| Compound | Symmetry | Method | Formation energy [eV atom⁻¹] |
|---|---|---|---|
| Ti5VGa2 | Pm | DFT-PBEsol | -0.30 |
| Nb<sub>4</sub>O<sub>5</sub>Cl<sub>8</sub> | C2 | r2SCAN+rVV10 | -2.17 |
| Ti<sub>3</sub>AlTlO<sub>8</sub> | R-3m | r2SCAN+rVV10 | -2.94 |
| ScKS<sub>2</sub> | R-3m | DFT-PBE | -1.77 |